Calculated properties

## orthorhombic TiSrO3 (Imma, orthorhombic)
evGW@r2SCAN results
calculated bandgap energy: 4.04 eV
lab value: TiSrO3 (cubic perovskite, Pm-3m): band gap = 3.3 eV (indirect, approximate)

## Ba2Co3Sb2O2 (I4/mmm)
PBEsol+DMFT results
highest long-lived on-site d-electron moment in the paramagnetic (PM) phase: 1.971 μB
max. d-shell μ_inst: 2.179 μB

## orthorhombic Co5CuMo2 (Amm2, orthorhombic)
MACE-MPA-0 (machine-learned potential) results
atomic volume: 11.8 Å3/atom

## rhombohedral RhFeLa2O6 (R-3, rhombohedral)
LDA results
largest atomic spin magnetic moment: 0.039 μB

## orthorhombic GaY2ScN4 (Cmmm, orthorhombic), on the lattice of ScIn2GaN4
HLE16 results
calculated smallest direct gap: 0.896 eV

## tetragonal Y2NBi (P4/nmm, tetragonal), +6.75% shear strain between [100] and [001]
HSE06 results
electronic density of states near the Fermi level (within about 0.2 eV): 0.034 states/eV per atom

## rhombohedral Rh3Hf2Y2 (R-3m, rhombohedral)
TM results
remark: doubtful: it includes the strain energy of another functional's geometry
ΔHf: -0.71 eV atom⁻¹

## monoclinic Cr2SrO5 (P2_1/m, monoclinic)
HSE06 results
largest atomic spin magnetic moment: 1.641 μB

## orthorhombic Cu4Lu3YC4 (Cmmm, orthorhombic)
r²SCAN results
ΔHf: -0.32 eV atom⁻¹

## cubic CoFeTaTi (F-43m, cubic), -3% biaxial strain in the (001) plane
PBEsol results
magnetic moment per atom: 0.24 Bohr magnetons per atom

## monoclinic Zr2S3 (C2/m, monoclinic), -2.25% uniaxial strain along [100]
r²SCAN results
atomic volume: 20.3 Å3/atom

## trigonal Al2YLaO6 (P-3m1, trigonal)
MACE-MPA-0 (machine-learned potential) results
atomic volume: 12.9 Å3/atom

## monoclinic In2Ba3As2P2 (Cm, monoclinic), -0.75% biaxial strain in the (001) plane
HSE06 results
longest center-to-vertex distance in the Ba coordination polyhedron: 3.793 Å
strain perpendicular to the (001) plane: 0.101 %

## tetragonal CdRhSr2N (P4/mmm, tetragonal), -2% uniaxial strain along [001]
r²SCAN results
lattice constant a: 5.505 Å
length of lattice vector c: 3.749 Å
ρ: 5.912 g/cm3
mean nearest-neighbor separation: 2.517 Å
shortest Rh nearest-neighbour distance: 1.875 Å
longest center-to-vertex distance in the Rh coordination polyhedron: 1.875 Å

## orthorhombic Ag2SiTe3 (Imm2, orthorhombic), +1.5% uniaxial strain along [100]
PBEsol results
ΔE vs. the undeformed cell: 0.761 meV atom⁻¹
uniaxial tensile stress (negative in compression): 0.560 GPa

## monoclinic Al7InAs7P (Cm, monoclinic)
r²SCAN results
calculated smallest direct gap: 1.784 eV

## trigonal AlGaAs2 (P3m1, trigonal), on the lattice of InAlAs2
r²SCAN results
calculated smallest direct gap: 0.570 eV

## tetragonal WMnBa2O6 (I4/mmm, tetragonal)
HSE06 results
remark: not the ground state
magnetic moment per atom: 0.50 Bohr magnetons per atom

## monoclinic Bi2Au2NaRb3 (Pm, monoclinic)
HSE06 results
calculated bandgap energy: 1.05 eV

## orthorhombic PbCdKCs (Ama2, orthorhombic)
PBEsol results
remark: doubtful: the gap is so narrow that the bands may be inverted
me*: 0.50 m₀

## tetragonal Rh2V5Ta (P-4m2, tetragonal), +2% biaxial strain in the (001) plane
SCAN results
ΔE vs. the undeformed cell: 18.61 meV atom⁻¹
average in-plane normal stress (+ tensile, − compressive): 11.17 GPa

## tetragonal Ir3CrLa2P4 (P-4m2, tetragonal)
MACE-MPA-0 (machine-learned potential) results
remark: without LO-TO splitting
top zone-centre optical mode: 240 cm-1

## monoclinic In3Ag2Y2 (C2/m, monoclinic)
vdW-DF3-opt2 results
remark: doubtful: it includes the strain energy of another functional's geometry
ΔHf: -0.37 eV atom⁻¹

## triclinic Na2BeSiTeSe3 (P1, triclinic)
PET-MAD-S 1.6 (machine-learned potential) results
lowest zone-centre optic mode frequency (negative when imaginary): 57.24 cm-1

## hexagonal SrNa4CSe (P-6m2, hexagonal)
LDA results
electronic density of states near the Fermi level (within about 0.2 eV): 0.221 states/eV per atom

## SnPb2Si13 (P-42m)
PET-MAD-S 1.6 (machine-learned potential) results
atomic volume: 23.2 Å3/atom

## Ir5Pd (P4/mmm), on the lattice of Pt5Pd
PET-OMat-S (machine-learned potential) results
G_VRH: 123.3 GPa
polycrystalline Young's modulus (Hill): 309.4 GPa
elastic tensor component C11: 406.7 GPa
elastic tensor component C12: 104.6 GPa
elastic tensor component C13: 135.8 GPa
elastic tensor component C33: 326.8 GPa

## trigonal CrNa3Br6 (P-31c, trigonal)
PBE0 results
calculated bandgap energy: 4.01 eV

## Mg2Al2Se5 (P-3m1)
SCAN+rVV10 results
directionally averaged hole effective mass (harmonic mean): 0.685 m₀

## orthorhombic Fr9SbAs2 (Immm, orthorhombic)
mBEEF results
calculated smallest direct gap: 0.736 eV

## monoclinic C7H5P (Pc, monoclinic), +0.5% uniaxial strain along [010]
rVV10 results
atomic volume: 11.8 Å3/atom

## K2SeCl2Br4 (I4/m)
WC results
me*: 0.55 m₀